First-principles data

compound  symmetry  case  theory  remark  substitution energy [eV]
Co20Al3B6  Fm-3m  Se substituting for B, 1 in 6  DFT-HSE06  doubtful: it includes the strain energy of another functional's geometry  1.08